Calculated properties

Calculations on one CO molecule in a-SiO2 with a low mass density (at one cell's bottleneck, in a ring of 8 Si and 8 O atoms, centred 2.4 Å from the nearest atom of the undisturbed glass, closest contact C to O 2.61 Å, at the transition state) with r2SCAN+rVV10 (remark: the glass is a bond-switching model) yield a maximum guest harmonic frequency in the frozen-host approximation of 2160 1/cm, a 2nd highest harmonic frequency from the guest-only partial Hessian of 280 1/cm, a 3rd highest harmonic frequency of the guest (host atoms fixed) of 240 1/cm, a 4th highest harmonic frequency from the guest-only partial Hessian of 150 1/cm and a 5th highest harmonic frequency from the guest-only partial Hessian of 130 1/cm.